First-principles data

CsBaTa3Ru8In2Sn5 (Pmmm, #47)
functional: r2SCAN+rVV10
mass density: 10.78 g/cc
energy above the convex hull of competing phases: 100 meV per atom
energy of cohesion: 5.53 eV/atom
DOS at EF: 0.05 per eV per atom

thallium tungsten oxide Tl2WO6 (P321, #150), element: O
functional: r²SCAN
O vacancy formation energy E_vac at the surface: -0.70 eV

thallium aluminum oxide TlAlO3 (Pnma, #62)
functional: HSE06
calculated Eg^dir: 2.10 eV
calculated Eg^SOC: 2.10 eV

MgZr16CdC8Te6 (Pm)
functional: r²SCAN
net magnetization: 0.0 μ_B/atom

Sc-W-Re compound Sc2WRe3 (P63/mmc, #194)
functional: r²SCAN
shear modulus G: 77 GPa
elastic modulus: 207 GPa

B1 lead selenide, (100) surface plane
functional: r²SCAN
ionization energy: 4.6 eV

Mn-Fe-Os compound MnFeOs2 (Cmcm, #63)
functional: r²SCAN
net magnetization: 0.0 μ_B/atom

thallium platinum sulfide TlPt2S3 (P-3m1, #164)
functional: r2SCAN+rVV10
incompressibility: 43 GPa

lithium strontium arsenide LiSrAs (Pnma, #62), (210) surface plane
functional: r²SCAN
remark: on (210), N next to Li and Sr, H to As, Li and Sr
energy barrier for NH3 dissociation from the molecularly adsorbed state (r²SCAN): 0.76 eV
r2SCAN TS energy for NH3 dissociation relative to the gas-phase molecule and clean surface: -0.07 eV

Ba2La8Al2Bi2O3 (I4/mmm, #139)
functional: r²SCAN
formation energy from the elements: -1.5 eV/atom

Zr-Ni-Pd compound Zr3Ni5Pd4 (P-3m1, #164)
functional: r²SCAN
shear modulus G: 77 GPa
elastic modulus: 202 GPa

Na8Mg9Al6SiP16 (Cm, #8)
functional: HSE06
calculated Eg^dir: 2.67 eV

potassium nickel silicide KNi2Si2 (I4/mmm, #139)
functional: r²SCAN
mass density: 3.74 g/cc
energy above the convex hull of competing phases: 207 meV per atom
energy of cohesion: 4.07 eV/atom
DOS at EF: 0.46 per eV per atom

GeV2O4(OH)2 (Pnma, #62)
functional: r²SCAN
average volume per atom: 9 Å³/atom

sodium aluminum telluride NaAlTe2 (I4/mcm, #140), (110) surface plane
functional: r2SCAN+rVV10
remark: about 1.7 eV more on a face of like energy
depth of the valence band maximum below the vacuum level in semilocal DFT: 4.08 eV
CBM depth below vacuum (semi-local functional): 2.35 eV

AgCuGaBS4 (Pc, #7)
functional: r2SCAN+rVV10
average volume per atom: 17 Å³/atom